First-principles data

Within HSE06, a Mo interstitial in monoclinic hafnium dioxide [P2$_1$/c] (total spin moment of 1 μB in the +5 charge state and 2 μB in the +4 charge state) (remark: the spin is unsure; an unsure charge correction; such values missed their lab check) is found to have a PL FWHM (0 K, electron capture, initial charge +5) of 0.53 eV.